Calculated properties

Formula; Case; Method; Electronic DOS in a window of about ±0.2 eV centered on the Fermi energy [states/eV per atom]
NbPt2; (110) slab, thickness: approx. 10 Å; hybrid DFT (HSE06); 0.420